First-principles data

- Ca1 Cu2 Hg1 O6 Ra2 (space group P4/mmm): r²SCAN shifted to the HSE06 gap ordinary index no at 589 nm (E ⊥ c) 2.92, refractive index along the c axis at 589 nm 2.20
- H2 Np1 O6 Y1 (space group P-1): r²SCAN shifted to the HSE06 gap n (λ = 589 nm, E at 58° to c) 1.82, real part of the refractive index at 589 nm with the electric field 24° off the a axis 2.11, refractive index for 589 nm light polarised at an angle of 53° to the b-axis 2.13